Simulation summary

Q: What does HSE06@PBE give for a free-standing 2D crystal of BiLiCl4?
A: The IP is 8.05 eV.

Task: estimate the PBE result for a free-standing 2D crystal of ZrSe2.
Answer: IP 5.52 eV